{"compound": "freestanding ZrO₂ membrane with (100) faces and 6 cation layers, derived from the monoclinic P21/c polymorph", "system": "bare slab subjected to a biaxial strain of -3%", "method": "one-shot HSE06 on r²SCAN+rVV10 orbitals and geometries", "remark": "not checked against measurements", "surface energy (mean of both faces, relative to the equally strained crystal) [J/m²]": 1.72, "energy relative to the bulk monoclinic (P21/c) phase without strain [meV per cation]": 538.4, "energy of the equally strained crystal that it was cut from relative to the bulk monoclinic (P21/c) phase without strain [meV per cation]": 73.2}
{"compound": "HfCo₂Si₂", "space_group": "I4/mmm", "system": "single-crystalline, (101) top surface, in-plane current with I ⟂ [010], specularity parameter p = 0 at all surfaces", "method": "r²SCAN + a Boltzmann size-effect model", "remark": "not checked against measurements; its bulk resistivity comes from a calculation that missed its lab check", "square-wire resistivity at 295 K (5 nm wide) [μΩ cm]": 24.7, "square-wire resistivity at 295 K (10 nm wide) [μΩ cm]": 16.5, "square-wire resistivity at 295 K (20 nm wide) [μΩ cm]": 12.5}
{"compound": "Rh", "space_group": "Fm3̄m", "system": "Ga_Rh", "method": "r2SCAN meta-GGA", "relaxation volume (216-site supercell) [Å³]": 0.2, "distance from the defect atom to the nearest Rh atom [Å]": 2.69, "Bader charge of the Ga defect atom [e]": 0.68}
{"compound": "wurtzite GaN", "space_group": "P63mc", "system": "B on Ga's site next to F on N's site, charge +2", "method": "r2SCAN meta-GGA", "Bader charge of N (mean over 3 atoms 2.1 Å from the defect's centre) [e]": -1.82, "Bader charge of Ga (mean over 3 atoms 2.8 Å from the defect's centre) [e]": 1.65, "Bader charge of Ga (one atom 2.9 Å from the defect's centre) [e]": 1.63, "Bader charge of N (one atom 3.3 Å from the defect's centre) [e]": -1.60, "Bader charge of Ga (mean over 2 atoms 3.7 Å from the defect's centre) [e]": 1.61, "Bader charge of N (mean over 2 atoms 3.9 Å from the defect's centre) [e]": -1.60}
{"compound": "adsorbed copper cluster of 4 atoms on clean NiAl(110)", "system": "lowest-energy geometry found, no chemical reaction with the support", "method": "r²SCAN+rVV10", "remark": "this method missed its lab check", "binding energy per atom against isolated adatoms (positive if bound) [eV]": 0.15, "energy to detach one atom as an isolated adatom [eV]": 0.29, "energy per atom relative to the bulk metal [eV]": 0.52, "binding energy per atom against free atoms (positive if bound) [eV]": 3.62, "energy to split into adsorbed clusters of 2 and 2 atoms [eV]": 0.39}
{"compound": "polar o-Hf₀.₅Zr₀.₅O₂ with 6.25% of the cations replaced by Ho and 1.56% of the O sites left vacant as compensation", "system": "zero stress, single Hf₁₅Zr₁₅Ho₂O₆₃ SQS, single domain, axis 1 ∥ long axis, axis 3 ∥ P (fluorite reference)", "method": "DFT (PBEsol)", "remark": "not checked against measurements", "piezoelectric constant d33 [pm/V]": -2.2, "piezoelectric constant d31 [pm/V]": -1.6, "piezoelectric constant d32 [pm/V]": -2.6, "piezoelectric constant d15 [pm/V]": -2.4, "piezoelectric constant d24 [pm/V]": 8.6, "piezoelectric constant d33,f of a clamped film (along c) [pm/V]": -3.66}
{"compound": "amorphous InGaZnO₄ with a low mass density of 4.75 g cm⁻³", "system": "O vacancy holding one H (charge 0; as H on metal; the missing O was bonded to 2 In and 1 Ga; nearest metals Ga at 1.8 Å, In at 2.0 Å, In at 3.0 Å, Zn at 3.1 Å and In at 3.8 Å)", "method": "LAK on r²SCAN geometries", "remark": "not checked against measurements; a learned potential made the glass; this form is never the stable one in HSE06", "standard deviation of the whole ESR pattern from In, Ga and H hyperfine splittings [mT]": 691.9, "standard deviation of the whole ESR pattern from In, Ga and H hyperfine splittings (without the nucleus that adds most) [mT]": 3.3, "participation ratio of the spin (as a share of a cell of about 170 atoms)": 0.021}
{"compound": "bixbyite In₂O₃", "space_group": "Ia3̄", "system": "Ga_In-Va_In, charge 0, spin 1/2, on the In site with 6 O at a mean 2.19 Å and the In site with 6 O at a mean 2.19 Å, about C1 symmetry, nucleus: In with 6 O at 2.13 to 2.44 Å, 3.28 Å from the atom with the most spin", "method": "HSE06 hybrid DFT", "quadrupole coupling eQVzz/h of ¹¹⁵In [MHz]": 211, "field-gradient asymmetry η": 0.38, "net spin on the atom (in its Voronoi cell) [electrons]": -0.001, "net s spin on the atom (in its PAW sphere) [electrons]": -0.001, "net p spin on the atom (in its PAW sphere) [electrons]": -0.001, "net d spin on the atom (in its PAW sphere) [electrons]": 0.001}
{"compound": "β-Si3N4(0001) with 6.0 F and 6.0 NH per nm²", "system": "C atom (in C4H10AlO; bonded to 3 H and C; one of 2 alike) of reacted AlMe2(OiPr) (split into C4H10AlFO (with F from the slab, on F) and CH3 (on Si)), surface concentration Γ = 0.67 nm⁻²", "method": "HSE06 ΔSCF on r²SCAN+rVV10 geometries", "remark": "its lab check passed, but had no case like this; other products may be lower", "core-level C 1s binding energy (from the vacuum level of the adsorbate-free surface, calibrated to one measured line) [eV]": 289.47}
{"compound": "a regular Hf-O bond near the interface of HfO2 on Si(001)", "system": "1.7 Å into the amorphous HfO2 from interface 1, the upper (001) face of Si against HfO2, total charge 0, reaction: among the atoms of Hf-O + H2, a step that breaks Si-O and H-H and forms Si-H, O-Hf and O-H", "method": "HSE06 hybrid DFT", "remark": "one path at one site in one model; a more direct path may be much lower; an end point may not be fully relaxed; more than one step, with one saddle converged; not checked against measurements", "energy of the transition state relative to the neutral site alone and H2 in the gas [eV]": 2.63}
{"compound": "the gas-phase reaction Zr(nBu)Cl3 → ZrHCl3 + C4H8", "system": "C4H8: 1-butene", "method": "CCSD(T)//PBE0-D3(BJ)", "remark": "not checked against measurements", "reaction enthalpy at 298 K [kJ/mol]": 134.6}
{"compound": "adsorbed BH on the (211) surface of iridium", "system": "surface cell area 1.09 nm²", "method": "rev-vdW-DF2", "work function (20.1 per nm²) [eV]": 4.94, "mean Bader charge per adsorbate (20.1 per nm²) [e]": 0.24, "work function (21.0 per nm²) [eV]": 4.86, "mean Bader charge per adsorbate (21.0 per nm²) [e]": 0.23, "work function (21.9 per nm²) [eV]": 4.47, "mean Bader charge per adsorbate (21.9 per nm²) [e]": 0.23}
{"compound": "reaction 2 TaBr5(g) + 13/2 [AlH(CH3)2]2(g) → Ta2Al(s) + 5 Al(CH3)3(g) + 4 Al(CH3)2Br(g) + 3 Al(CH3)Br2(g) + 13/2 H2(g)", "method": "rev-vdW-DF2", "remark": "this method missed its lab check, putting depositions too far uphill", "electronic reaction energy [eV]": 0.03, "reaction free energy with each gas at 1 bar (200 °C) [eV]": -7.62, "reaction free energy with each gas at 1 bar (300 °C) [eV]": -9.10, "reaction free energy with each gas at 1 bar (400 °C) [eV]": -10.58}
{"compound": "fluorine incorporated in place of oxygen in an amorphous oxide of In, Ga and Zn in the atomic ratio 3:2:1", "system": "charge -1, as a fluoride ion, with two electrons trapped near it, with F bonded to Ga at 2.18 Å, In at 2.26 Å, In at 2.30 Å", "method": "r2SCAN meta-GGA", "remark": "a learned potential made the glass", "highest harmonic wavenumber of the defect's atoms, with the host held [cm-1]": 291, "Bader charge of that F [e]": -0.81}
{"compound": "SiO₂ on (001)-oriented Si with 1.5% compressive biaxial strain applied", "system": "O atom (bonded to 2 Si at 1.62 to 1.65 Å with an angle of 131°; 3.1 Å from the defect's centre; 1.5 Å into the amorphous SiO2 from the interface) at a Si dangling bond (backed by three Si, a centre of the Pb family) (charge 0; spin moment 1 μB; 0.9 Å into the Si from the interface) in a stack", "method": "r²SCAN ΔSCF on HSE06 geometries", "remark": "atoms' shifts narrowly missed their lab check; one small model of the interface; the mean of any spin-split line", "core-level O 1s binding-energy shift (relative to the mean line inside the amorphous SiO2 without the defect) [eV]": -0.88}
{"compound": "gas-phase reaction [Pb(NEt2)2]2 → 2 Pb(NEt2)2", "method": "PBE0-D3(BJ)", "remark": "not checked against measurements", "dissociation enthalpy at 298 K [kJ/mol]": 138.9, "reaction entropy at 298 K and 1 bar [J/(mol K)]": 230}
{"compound": "dried amorphous SiO₂ surface with strained, exposed Si and a free OH density of 1.4 nm⁻²", "system": "P atom (bonded to 3 H, and to Si of the surface) of intact adsorbed PH3, surface concentration Γ = 0.69 nm⁻²", "method": "HSE06 ΔSCF on r²SCAN+rVV10 geometries", "remark": "not checked against measurements; one small patch, and a learned potential made the glass; the surface is metastable, as it has a lower form", "core-level P 2p3/2 binding-energy shift (relative to P bonded to 3 H in gaseous PH3) [eV]": 1.59}
{"compound": "gas-phase dissociative ionization e⁻ + Fe(CO)3(NCMe) → Fe(CO)2(NCMe)⁺ + CO + 2 e⁻", "system": "NCMe: acetonitrile", "method": "r²SCAN-D4//ωB97X-D3(BJ)", "remark": "not checked against measurements", "thermochemical threshold energy at 0 K [eV]": 8.31}
{"compound": "unsupported 8-cation-layer (101) slab cleaved from ferroelectric o-Hf₀.₅Zr₀.₅O₂ (Pca21)", "system": "polarization along c, alternating Hf and Zr planes, 1 F⁻ adsorbed on the positive surface and as many H⁺ on the negative surface per 37 Å² cell", "method": "PBEsol on r²SCAN+rVV10 geometries", "remark": "not checked against measurements", "surface energy (mean of both faces, relative to the crystal and free HF at 0 K) [J/m²]": 1.10, "energy relative to the bulk monoclinic (P21/c) phase and free HF at 0 K [meV per cation]": 370.3, "energy of the crystal that it was cut from relative to the bulk monoclinic (P21/c) phase [meV per cation]": 55.2, "energy change from the bare film (per pair of charges put on the faces, taking up HF, negative if favorable) [eV]": -3.373}
{"compound": "tetragonal Mo5Si3", "space_group": "I4/mcm", "system": "averaged over orientations, single crystal with fully diffuse surfaces", "method": "r²SCAN + a Boltzmann size-effect model", "remark": "not checked against measurements; its bulk resistivity comes from a calculation that missed its lab check", "thin-film resistivity at 295 K (5 nm thick) [μΩ cm]": 58.2, "thin-film resistivity at 295 K (10 nm thick) [μΩ cm]": 50.0, "thin-film resistivity at 295 K (20 nm thick) [μΩ cm]": 46.0, "thin-film resistivity at 295 K (50 nm thick) [μΩ cm]": 43.8}
{"compound": "Ta", "space_group": "Im3̄m", "system": "Ti_Ta", "method": "r²SCAN + defect scattering theory", "remark": "spin-orbit coupling would change it", "residual resistivity in the dilute limit [μΩ cm per at.%]": 0.638}
{"compound": "SiO₂/4H-SiC(11̄00)", "system": "Si atom (bonded to 3 O at 1.62 to 1.63 Å and 1 C at 1.87 Å; 0.5 Å into the amorphous SiO2 from the interface) in a stack", "method": "HSE06 hybrid DFT", "remark": "one small model of the interface", "intrinsic-atomic-orbital (IAO) charge of Si (ground state) [e]": 1.65}
{"compound": "amorphous Al2O3 with 7.2 OH per nm²", "system": "reaction O-H* + Mo(PhEt)2 → O-Mo(PhEt)(PhEt·H)* (Mo(PhEt)2 = bis(ethylbenzene)molybdenum) at a full inhibitor layer of acetic acid (bound by AcOH + OH* → C2H3O2* + H2O; 5.4 per nm²), less one molecule per cell,, 1.11 nm² cell, gas at 10 Pa", "method": "transition-state theory on r²SCAN+rVV10", "remark": "not checked against measurements; a surface atom is drawn up, over an unknown barrier; an unconfirmed saddle; one patch of a glass that a learned potential made; the product can fall back, so it assumes a further step that takes 1 s; the reference layer relaxed to a lower form; the slab has a lower form; with estimated vibrations", "log10 of the net rate per site in s⁻¹, ignoring competing reactions (150 °C)": -33.8, "log10 of the net rate per site in s⁻¹, ignoring competing reactions (250 °C)": -30.5, "log10 of the net rate per site in s⁻¹, ignoring competing reactions (350 °C)": -28.2}
{"compound": "Si-terminated RhSi(011) surface (MnP type, axes b < a < c) with adsorbed O atoms", "system": "surface cell area 1.58 nm²", "method": "optB88-vdW//rev-vdW-DF2", "remark": "not checked against measurements; the surface itself rearranges; at best metastable in rev-vdW-DF2; lies above a mixture of thinner and denser layers in rev-vdW-DF2; may be far too high, as forms that rebuild the surface were set aside", "mean formation energy per adsorbate (12.6 per nm², against O2(g)) [eV]": -2.60}
{"compound": "a-HfO₂ with an OH site density of 6.7 sites/nm²", "system": "reaction O-[C3H9Si]* + HfCpCl3 → O-Hf(C5H5)Cl2* + [C3H9Si]Cl (HfCpCl3 = trichloro(cyclopentadienyl)hafnium) at a full inhibitor layer of (dimethylamino)trimethylsilane (bound by SiMe3(NMe2) + H* → SiC3H9* + C2H7N; 2.5 per nm²), lateral cell area 1.19 nm², under 10 Pa of gas", "method": "transition-state theory on HSE06-D3(BJ)//r²SCAN+rVV10", "remark": "not checked against measurements; from a constrained structure, not a true saddle; one patch of a glass that a learned potential made; the products lie above the transition state; with estimated vibrations", "Arrhenius activation energy of the reaction from the adsorbed state (250 °C) [eV]": 0.60, "log10 of the rate constant of the reaction from the adsorbed state in s⁻¹ (250 °C)": 6.2, "log10 of the reaction probability per collision (250 °C)": -3.8}
{"compound": "non-crystalline In–Ga–Zn oxide with [In]:[Ga]:[Zn] = 2:1:1", "system": "O atom (of a hydroxyl; neighbours In at 2.18 Å (which has 5 O), In at 2.28 Å (6 O), In at 2.38 Å (5 O); H at 0.977 Å; 0.98 Å from the defect) at interstitial H (charge +1; as a hydroxyl; nearest metals In at 2.6 Å, Ga at 2.6 Å, In at 2.7 Å, Ga at 2.8 Å and In at 2.8 Å), broadening = 1 eV, energy calibrated to expt. ZnO peak", "method": "LAK with a full core hole on r²SCAN geometries", "remark": "not checked against measurements; a learned potential made the glass", "peak cross-section of the O K-edge absorption (1st of 3 peaks) [Mb]": 1.47, "peak cross-section of the O K-edge absorption (2nd of 3 peaks) [Mb]": 0.76, "peak cross-section of the O K-edge absorption (3rd of 3 peaks) [Mb]": 0.43}
{"compound": "NiSi₂", "space_group": "Fm3̄m", "system": "Ptᵢ", "method": "RPBE", "remark": "not checked against measurements; the real crystal may never be dilute in its defects", "formation energy relative to that of Pt's most stable site (extreme Ni-rich limit, where a native defect costs no energy) [eV]": 3.20, "formation energy relative to that of Pt's most stable site (extreme Si-rich limit, where a native defect costs no energy) [eV]": 4.25, "formation energy relative to that of Pt's most stable site (chemical potentials midway between their two extremes) [eV]": 3.60}
{"compound": "a-InZnO (In:Zn = 1:5)", "system": "nearest metal to an H on metal at an O vacancy holding one H (charge -1; with two electrons trapped on metals)", "method": "HSE06 ΔSCF on r²SCAN geometries", "remark": "not checked against measurements; a learned potential made the glass; most sites may ionize in a larger cell; most sites are probably less stable than at charge +1", "scatter (1σ) of the core-level Zn 2p binding-energy shift (over 4 sites where that is Zn) [eV]": 0.34}
{"compound": "a 4-atom W cluster on monolayer MoS2", "system": "lowest form found, unreacted with the surface", "method": "HSE06+D3(BJ)//r²SCAN+rVV10", "remark": "the same calculation in r2SCAN+rVV10 missed its lab check; rests on an intact structure that is metastable against reacting with the surface", "binding energy per atom against isolated adatoms (positive if bound) [eV]": 2.50, "binding energy per atom against free atoms (positive if bound) [eV]": 4.56, "energy to split into adsorbed clusters of 2 and 2 atoms [eV]": 4.72}
{"compound": "gas-phase dissociative electron attachment e⁻ + SiCp → Si⁻ + Cp", "method": "ωB97M-V//ωB97X-D3(BJ)", "remark": "not checked against measurements", "thermochemical threshold energy at 0 K [eV]": 1.80}
{"compound": "CH₂NH surface species on a RuAl(100) slab with aluminum termination", "method": "detailed balance with unit sticking on optB88-vdW//rev-vdW-DF2", "remark": "the same calculation in rev-vdW-DF2 missed its lab check on binding energies", "log10 of the desorption rate constant in s⁻¹ (200 °C)": -1.2, "log10 of the desorption rate constant in s⁻¹ (300 °C)": 2.1, "log10 of the desorption rate constant in s⁻¹ (400 °C)": 4.4}
{"compound": "Ar + Kr system (two neutral atoms in free space)", "system": "lowest-energy state found, ratio of the interatomic potential to the unscreened nuclear repulsion", "method": "scalar-relativistic r²SCAN", "remark": "this method missed its lab check on noble gases' repulsion below 80 eV", "screening function (0.2 Å apart)": 0.253, "screening function (0.25 Å apart)": 0.194, "screening function (0.3 Å apart)": 0.152, "screening function (0.35 Å apart)": 0.122, "screening function (0.4 Å apart)": 0.101, "screening function (0.45 Å apart)": 0.0827}